First-principles data

formula, case, theory, remark, Mo-O distance in the transition state (breaking bond) [Å], magnitude of the transition state's imaginary frequency (rigid slab) [cm-1], net Bader charge on the adsorbate in the transition state [e], zero-point correction to the forward barrier [eV]
reaction MoO2(acac)2* → MoO(acac)2* + O* on Mo(321) precovered with 5.4 CO per nm², "1.67 nm² cell, acac: acetylacetonate", rev-vdW-DF2, "the surface itself rearranges; the layer rearranges into a higher form than its reference, and a lower one may exist", 2.10, 89, -1.81, 0.05